Computed values

r2SCAN with HSE06 band edges predicts that the C_O defect in rhombohedral Al3O3N (No. 166) (at the allowed chemical potentials that minimize its formation energy) (remark: further charges may be stable) has a formation energy with Fermi level at valence band top (charge -2) of 10.70 eV.